Calculated properties

According to TASK, an O vacancy near the interface of SiO2 on 4H-SiC(11-20) (2.2 Å into the amorphous SiO2 from interface 2, at a site bonded to 2 Si) (remark: one site in one model; one charge is only metastable; the same calculation in HSE06 missed its lab check) has an ε(+1/0) − E_VBM, 4H-SiC of -1.87 eV.